Simulation summary

crystal	symmetry	functional	remark	result
rhombohedral cesium tribromogermanate	-	HSE06 + spin-orbit coupling	-	intrinsic conductivity normalised by the relaxation time τ at 900 K 0.00030 ×10¹⁸ per Ω m s
orthorhombic Na₂AuSb	Cmcm	HSE06 + spin-orbit coupling	-	relaxation-time-normalized electrical conductivity of the undoped crystal parallel to the c axis at 300 K 9.7e-05 ×10¹⁸ per Ω m s; relaxation-time-normalized electrical conductivity of the undoped crystal parallel to the c axis at 600 K 0.073 ×10¹⁸ per Ω m s; relaxation-time-normalized electrical conductivity of the undoped crystal parallel to the c axis at 900 K 0.89 ×10¹⁸ per Ω m s
YB2C2	P4/mbm	HSE06 + spin-orbit coupling	-	intrinsic conductivity normalised by the relaxation time τ at 300 K 610 ×10¹⁸ per Ω m s; intrinsic conductivity normalised by the relaxation time τ at 600 K 600 ×10¹⁸ per Ω m s; intrinsic conductivity normalised by the relaxation time τ at 900 K 600 ×10¹⁸ per Ω m s
monoclinic YAgSn₂Se₄	P2/m	r2SCAN + spin-orbit coupling	The undoped crystal's own electrons and holes change the coefficient by 10 μV/K or more up to 10¹⁸ per cm³ at 600 K and up to 10¹⁹ at 900 K, and the second set's often at heavier doping and lower temperature too. Those values hang on the gap, and on giving electrons and holes the same relaxation time. r2SCAN usually makes a gap too narrow. HSE06 gives these bands a gap of 0.90 eV	intrinsic conductivity normalised by the relaxation time τ at 300 K 9.2e-06 ×10¹⁸ per Ω m s; intrinsic conductivity normalised by the relaxation time τ at 600 K 0.021 ×10¹⁸ per Ω m s; intrinsic conductivity normalised by the relaxation time τ at 900 K 0.35 ×10¹⁸ per Ω m s
trigonal SrCd₂As₂	P3̄m1	r2SCAN + spin-orbit coupling	The undoped crystal's own electrons and holes change the coefficient by 10 μV/K or more up to 10¹⁸ per cm³ at 900 K, and the second set's often at heavier doping and lower temperature too. Those values hang on the gap, and on giving electrons and holes the same relaxation time. r2SCAN usually makes a gap too narrow. HSE06 gives these bands a gap of 0.84 eV	intrinsic conductivity normalised by the relaxation time τ at 600 K 0.0050 ×10¹⁸ per Ω m s; intrinsic conductivity normalised by the relaxation time τ at 900 K 0.086 ×10¹⁸ per Ω m s
Ag2SnTe2S	Cmc21	HSE06 + spin-orbit coupling	-	relaxation-time-normalized electrical conductivity of the undoped crystal parallel to the c axis at 300 K 0.00016 ×10¹⁸ per Ω m s; relaxation-time-normalized electrical conductivity of the undoped crystal parallel to the c axis at 600 K 0.057 ×10¹⁸ per Ω m s; relaxation-time-normalized electrical conductivity of the undoped crystal parallel to the c axis at 900 K 0.44 ×10¹⁸ per Ω m s
trigonal AgAsSeO₆	P312	r2SCAN + spin-orbit coupling	The undoped crystal's own electrons and holes change the coefficient by 10 μV/K or more up to 10¹⁸ per cm³ at 600 K and up to 10¹⁹ at 900 K, and the second set's often at heavier doping and lower temperature too. Those values, of which some even have their sign reversed, hang on the gap, and on giving electrons and holes the same relaxation time. r2SCAN usually makes a gap too narrow. HSE06 gives these bands a gap of 1.97 eV	intrinsic conductivity normalised by the relaxation time τ at 600 K 0.013 ×10¹⁸ per Ω m s; intrinsic conductivity normalised by the relaxation time τ at 900 K 0.22 ×10¹⁸ per Ω m s
AgHg2AlTe4	I-42m	r2SCAN + spin-orbit coupling	The undoped crystal's own electrons and holes change the coefficient by 10 μV/K or more up to 10¹⁸ per cm³ at 600 K and up to 10¹⁹ at 900 K, and the second set's often at heavier doping and lower temperature too. Those values, of which some even have their sign reversed, hang on the gap, and on giving electrons and holes the same relaxation time. r2SCAN usually makes a gap too narrow. HSE06 gives these bands a gap of 0.74 eV	intrinsic conductivity normalised by the relaxation time τ at 300 K 0.0014 ×10¹⁸ per Ω m s; intrinsic conductivity normalised by the relaxation time τ at 600 K 0.10 ×10¹⁸ per Ω m s; intrinsic conductivity normalised by the relaxation time τ at 900 K 0.53 ×10¹⁸ per Ω m s
monoclinic PtSnSe₄	C2/m	r2SCAN + spin-orbit coupling	The undoped crystal's own electrons and holes change the coefficient by 10 μV/K or more up to 10¹⁹ per cm³ at 900 K, and the second set's often at heavier doping and lower temperature too. Those values hang on the gap, and on giving electrons and holes the same relaxation time. r2SCAN usually makes a gap too narrow. HSE06 gives these bands a gap of 0.99 eV	electrical conductivity per relaxation time σ/τ of the undoped material in its most conductive direction at 600 K 0.011 ×10¹⁸ per Ω m s; electrical conductivity per relaxation time σ/τ of the undoped material in its most conductive direction at 900 K 0.19 ×10¹⁸ per Ω m s; undoped electrical conductivity over relaxation time along the second principal axis at 600 K 0.0067 ×10¹⁸ per Ω m s; undoped electrical conductivity over relaxation time along the second principal axis at 900 K 0.15 ×10¹⁸ per Ω m s; undoped σ/τ along the least conducting axis at 600 K 0.0040 ×10¹⁸ per Ω m s; undoped σ/τ along the least conducting axis at 900 K 0.082 ×10¹⁸ per Ω m s
orthorhombic Sr₂MgBiSb	Cmc2₁	r2SCAN + spin-orbit coupling	The undoped crystal's own electrons and holes change the coefficient by 10 μV/K or more up to 10¹⁸ per cm³ at 900 K, and the second set's often at heavier doping and lower temperature too. Those values hang on the gap, and on giving electrons and holes the same relaxation time. r2SCAN usually makes a gap too narrow. HSE06 gives these bands a gap of 0.88 eV	intrinsic conductivity normalised by the relaxation time τ at 600 K 0.0024 ×10¹⁸ per Ω m s; intrinsic conductivity normalised by the relaxation time τ at 900 K 0.054 ×10¹⁸ per Ω m s
monoclinic InSbTe₃	P2₁/m	r2SCAN + spin-orbit coupling	The undoped crystal's own electrons and holes change the coefficient by 10 μV/K or more up to 10²⁰ per cm³ at 300 K, up to 10²¹ at 600 K and up to 10²¹ at 900 K, and the second set's often at heavier doping and lower temperature too. Those values, of which some even have their sign reversed, hang on the overlap, and on giving electrons and holes the same relaxation time. r2SCAN can close a real gap. HSE06 gives these bands no gap	intrinsic conductivity normalised by the relaxation time τ at 300 K 12 ×10¹⁸ per Ω m s; intrinsic conductivity normalised by the relaxation time τ at 600 K 18 ×10¹⁸ per Ω m s; intrinsic conductivity normalised by the relaxation time τ at 900 K 27 ×10¹⁸ per Ω m s
trigonal SrMg₂As₂	P3̄m1	r2SCAN + spin-orbit coupling	-	σ_a/τ (undoped, 900 K) 0.00060 ×10¹⁸ per Ω m s; relaxation-time-normalized electrical conductivity of the undoped crystal parallel to the c axis at 900 K 0.00025 ×10¹⁸ per Ω m s